Simulation summary

Si [Fd-3m], in shear on (110) along [001], other stresses relaxed
functional: DFT-PBEsol
true stress in shear at 21% strain: 13.6 GPa
true stress in shear at 24.5% strain: 14.9 GPa
true stress in shear at 28% strain: 15.3 GPa
true stress in shear at 29.8% strain: 15.1 GPa
true stress in shear at 31.5% strain: 14.7 GPa